| Compound | Case | Theory | Remark | Result |
|---|---|---|---|---|
| Mg at the Σ13 (320)[001] symmetric tilt grain boundary in fcc Cu | one solute atom per 0.69 nm² | DFT (r2SCAN) | only its sign was checked against measurements | solute-induced change in the work of separation per solute atom in the Rice-Wang model, solute staying where cleavage leaves it (negative = embrittling) -0.18 eV; change in work of separation per unit area (solute left in its as-cleaved position) -0.04 J/m² |
| Nb solute at the (10-11)[1-210] symmetrical tilt grain boundary in hcp Ru | Γ = 1/0.66 atoms/nm² | DFT (r2SCAN) | only its sign was checked against measurements | Rice-Wang change in work of separation per solute atom, solute at its most stable site on either fracture surface (negative if embrittling) -0.05 eV; work of separation with solute minus that without, per area (solute at the most stable site of either fracture surface) -0.01 J/m² |
| Zn at the Σ19 (116)[1-10] symmetric tilt grain boundary in bcc Mo | one solute atom per 0.61 nm² | RPBE | only its sign in r2SCAN was checked against measurements | Rice-Wang change in work of separation per solute atom, solute at its most stable site on either fracture surface (negative if embrittling) -0.93 eV |
| interstitial boron at the coincidence boundary between Al3Sc(111) and the Ta-terminated (0001) surface of WC-type TaN | areal solute density 1/0.87 nm⁻², commensurate 1:4 surface cells, θ = 0°, ε(TaN) = -1.6%, -1.6% | DFT (PBEsol) | the same calculation in r2SCAN missed its lab check; an idealized interface, with no sites tried inside the TaN; the conductor would break within itself first | Δ(2γ_int) per solute atom in the Rice-Wang model, solute on the TaN fracture surface (negative = embrittling) -0.09 eV |
| interstitial F at the (011) TB in C54-type TiSi2 | 1.13 nm² of boundary area per solute atom, cell axes in order of increasing length a, b, c | DFT (PBEsol) | not checked against measurements; the fracture surfaces are metastable | Rice-Wang change in work of separation per solute atom, solute at its most stable site on either fracture surface (negative if embrittling) -3.61 eV |
| Zn-doped Σ11 (113)[1-10] symmetric tilt grain boundary in fcc Rh | Γ = 1/0.84 atoms/nm² | DFT (PBEsol) | only its sign in r2SCAN was checked against measurements | Rice-Wang change in work of separation per solute atom, solute at its most stable site on either fracture surface (negative if embrittling) -0.67 eV |
| interstitial H at the Σ3 (111)[1-10] symmetric tilt grain boundary in fluorite NiSi2 | Γ = 1/0.88 atoms/nm² | RPBE | not checked against measurements | Rice-Wang change in work of separation per solute atom, solute at its most stable site on either fracture surface (negative if embrittling) -0.47 eV |
| Cl on the Al sublattice at the Σ7 (321)[-111] symmetric tilt GB of CsCl-ordered NiAl | Γ = 1/0.92 atoms/nm² | RPBE | not checked against measurements | solute-induced change in the work of separation per solute atom in the Rice-Wang model, solute staying where cleavage leaves it (negative = embrittling) -2.82 eV |
| C_i at the t-MoSi2(110)/3C-SiC(111) CSL interface (Si-terminated SiC) | areal solute density 1/0.71 nm⁻², commensurate 4:9 surface cells, θ = 0.1°, ε(SiC) = -2%, -2.3% | DFT (PBEsol) | the same calculation in r2SCAN missed its lab check; an idealized interface, with no sites tried inside the SiC | Δ(2γ_int) per solute atom in the Rice-Wang model, solute on the MoSi2 fracture surface (negative = embrittling) 0.30 eV |
| Si solute at the Cu(111)∥bcc-Ta(110) CSL interface | one solute atom per 0.78 nm², with Ta strained 3.1% and -2.7% to fit a 14:10 surface-cell match at 10.2° rotation | RPBE | the same calculation in r2SCAN missed its lab check; an idealized interface, with no sites tried inside the Ta; the conductor would break within itself first | effect of solute on work of separation, per solute atom, Rice-Wang (positive = cohesion-enhancing, negative = embrittling), Ta-side fracture surface carrying the solute -0.12 eV |
| silicon at the Σ7 (321)[-111] symmetric tilt grain boundary in fcc iridium | Γ = 1/0.83 atoms/nm² | DFT (r2SCAN) | only its sign was checked against measurements | Rice-Wang change in work of separation per solute atom, solute at its most stable site on either fracture surface (negative if embrittling) -1.12 eV; work of separation with solute minus that without, per area (solute at the most stable site of either fracture surface) -0.22 J/m² |
| Si at the Σ3 (111)[1-10] symmetric tilt grain boundary in bcc W | one solute atom per 0.70 nm² | DFT (PBEsol) | only its sign in r2SCAN was checked against measurements | Rice-Wang change in work of separation per solute atom, solute at its most stable site on either fracture surface (negative if embrittling) -0.56 eV |